First-principles data

With PBEsol, we obtain for MnP-type PdSi [#62] ((001) in-plane biaxial strain of -2%) a calculated E_g of 0.0 eV. In experiments on unstrained PdSi (B31, Pnma), the band gap is 0 eV (a metal, no gap). Calculations on IrPdO4 (iridium palladium oxide) [#65] ((001) in-plane biaxial strain of +1.5%) with HSE06 yield a calculated E_g of 0.0 eV. Calculations on Ca3HgZn2Te6 (calcium mercury zinc telluride) [#156] with LDA yield a calculated E_g of 0.6 eV. Calculations on CsKPdCl4 [Pmmm] (+3% biaxial strain in the (001) plane) with B3PW91 yield a calculated E_g of 3.6 eV. With SOGGA11-X, we obtain for Ba2GeO4 [#139] (lattice parameters set to Ba2SnO4 values) a calculated E_g of 5.6 eV. Calculations on TlF (thallium fluoride) [#129] (0.5 GPa) with LDA yield a calculated E_g of 2.4 eV. Calculations on Al6BSb7 [#160] with r²SCAN yield a calculated E_g of 0.0 eV. With r²SCAN, we obtain for Hg6SSe4Te [#156] a calculated E_g of 0.0 eV.